Computed values

Within HSE06, Nb2IrSi2 (100) in P4/mbm, tetragonal (9.2 Å thin film) is found to have a WF of 4.30 eV.